First-principles data

Crystal; Symmetry; Case; Method; Remark; Surface energy [J/m²]
Ga3In2As3S3; Pmm2, no. 25; (010) facet; r2SCAN meta-GGA; -; 0.51
GaMg2CuS4; I-42m, no. 121; (211) facet; r2SCAN meta-GGA; -; 0.74
In4GeSe4; Pa-3, no. 205; (111) facet; r2SCAN meta-GGA; -; 0.49
CoTa2; I4/mcm, no. 140; (110) facet, spin polarization neglected; r2SCAN meta-GGA; -; 3.01
AgBSe2; I-42d, no. 122; (110) facet; r2SCAN meta-GGA; -; 0.18
CaYAlSiO6; Pc; (11-1) surface; r2SCAN meta-GGA; -; 1.40
PbAgI3; Cmc2_1, no. 36; (010) facet; r2SCAN+rVV10; -; 0.10
RbSbBrF3; P-1, no. 2; (-211) facet; r2SCAN+rVV10; -; 0.26
CrI3; P6_3/mcm, no. 193; (10-10) facet; r2SCAN+U+rVV10; -; 0.12
M'-type TaTbO4; -; (11-1) facet; r2SCAN meta-GGA; -; 0.98
Ti5Zn2N3; R-3m, no. 166; (01-15) facet; r2SCAN meta-GGA; -; 1.90
Zr6ON2; P-31m, no. 162; (0001) facet; r2SCAN meta-GGA; -; 1.94
LiInSi2O6; C2/c; (110) surface; r2SCAN meta-GGA; -; 0.98
Al(NO3)3·6H2O; C2/c, no. 15; (100) facet; r2SCAN meta-GGA; -; 0.16
CuLaBaTe3; Pnma, no. 62; (012) facet; r2SCAN+rVV10; perhaps lowered by a distortion; 0.57
AlInZr; I4_1/amd, no. 141; (118) facet; r2SCAN+rVV10; -; 1.56